{"formula": "MoAl", "sg": "Fd-3m", "xc": "SevenNet-l3i5 (machine-learned potential)", "average volume per atom [Å^3/atom]": 15.3}
{"formula": "L12 PdCu3", "sg": "Pm-3m", "case": "Ge substituting for Pd, 1 in 8", "xc": "DFT (LDA)", "near-Fermi-level density of states (DOS, window half-width ≈ 0.4 eV) [states/eV per atom]": 0.324}